Calculated properties

At the r²SCAN level, O8 Sr2 Ti3 (space group C2/m, monoclinic) shows a V/N of 11.8 Å³/atom.

According to r²SCAN+U, with HSE06's ε∞, Mn2SiO4 (space group Pnma) has a static dielectric constant κ of 9.6. When Mn2SiO4 (Pnma) is measured, the static permittivity is 8.5 (ceramic, microwave frequency, sintered in N2).

At the r²SCAN+rVV10 level, ordered MgSn0.5Ge0.5P2 (space group I-4, tetragonal) shows a BTE-calculated LTC along the a axis at 300 K using r2SCAN of 16.93 W/m-K, a BTE-calculated b-direction phonon thermal conductivity κ_ph at 300 K in r2SCAN of 16.93 W/m-K, a lattice thermal conductivity κ_L in the c direction at 300 K from the phonon BTE with the r2SCAN functional of 18.39 W/m-K, a phonon mean-free-path at a normalised accumulated thermal conductivity of 0.5 at 300 K (Peierls–Boltzmann equation, r²SCAN) of 204.3 nm, a lattice contribution to the thermal conductivity at 300 K (directional average, single isotope per element, r2SCAN + BTE) of 18.35 W/m-K and a relative weight of four-phonon processes in the scattering of heat-conducting phonons at 300 K (r2SCAN Boltzmann transport) of 6.8 %.

At the HSE06 level, Ge1 Sb4 Se4 (space group P-3m1, trigonal) shows a calculated band-gap energy of 0.42 eV.

According to G₀W₀@r²SCAN, AgGaGeSe4 (space group I-4) has a G0W0 Fermi surface complexity factor for holes of 2.3, a G0W0 hole effective mass along the lightest direction of 1.06 m₀, a G0W0 hole effective mass along the heaviest direction of 1.49 m₀, an assured p-type complexity factor calculated with G0W0 of 1.2 and an assured hole DOS mass m_dh from single-shot GW of 1.22 m₀.

According to HSE06, Al1 Na3 P2 (space group Ibam, orthorhombic) has a magnetization M of 0.00 μB per atom.

At the r²SCAN level, Mg2Si2As3P (space group C2) shows a ΔH_f of -0.45 eV per atom.

At the Boltzmann equation in r²SCAN, with Ga's mass set to 300 level, Ga1 La3 O6 (space group Cmc21, orthorhombic) (temperature: 300, mass of: Ga, mass: 300.0) shows a relative coherence contribution to the lattice thermal conductivity at 300 K (BTE, r2SCAN, one element's mass changed) of 11.39 %, a r2SCAN BTE 4ph share of heat-carrying phonon scattering at T = 300 K with mass substitution on one element of 5.3 %, a phonon mean free path at 50% cumulative lattice thermal conductivity at 300 K (BTE, r2SCAN, one element's mass changed) of 48.4 nm, a κ_L along a at 300 K (BTE, r2SCAN, one element's mass modified) of 3.09 W/m-K, a b-direction κ_ph at 300 K from the Peierls–Boltzmann equation at the r²SCAN level, with one element assigned a different atomic mass of 2.34 W/m-K and a lattice thermal conductivity along the c axis at 300 K (BTE, r2SCAN, one element's mass modified) of 3.81 W/m-K.

According to G₀W₀@r²SCAN (with r²SCAN's spin-orbit coupling added), ordered GaSb0.75As0.25 (space group I-42m, tetragonal) has a calculated minimum direct band gap (G0W0+SOC) of 0.65 eV and a calculated energy difference between the lowest direct and fundamental quasiparticle gaps (G₀W₀ including spin–orbit coupling) of 0.00 eV.

At the r²SCAN level, V6Cr5Ru (space group Immm) shows a crystal density of 7.19 g/cm³, an energy relative to competing phases of 32 meV atom⁻¹, a crystal binding energy relative to isolated atoms of 4.41 eV per atom and a DOS at E_F of 0.72 per eV per atom.

At the HSE06 level, CuAu2PO4 (space group P1) shows a calculated band-gap energy of 1.45 eV.

According to HSE06, Zn2SiO4-III (space group Pnma, orthorhombic) has a calculated band-gap energy of 4.69 eV. In experiments on Zn2SiO4 (willemite, R-3), the band gap is 5.4 eV.

According to r²SCAN, Hf3ZrO8 (space group P1) has a κ_L along the highest-κ direction at 300 K (r2SCAN, BTE) of 10.13 W/m-K.

At the r²SCAN level, Ge1 Ra2 (space group Fm-3m, cubic) shows a crystal density of 6.20 g/cm³, an energy relative to competing phases of 22 meV atom⁻¹, a crystal binding energy relative to isolated atoms of 2.72 eV per atom and a DOS at E_F of 0.07 per eV per atom.

According to r²SCAN+U, H3 Na1 Ni2 O10 S2 (space group C2/m, monoclinic) (remark: the magnetic order is undecided) has a largest atomic magnetic moment of 1.71 μ_B, a magnetization of 0.26 T and a ferromagnetic stabilization energy relative to the lowest competing magnetic order of 0.0 meV per magnetic atom.

According to r²SCAN+rVV10, C3 Ca2 Na2 O9 (space group Amm2, orthorhombic) has a magnetization M of 0.00 μB per atom.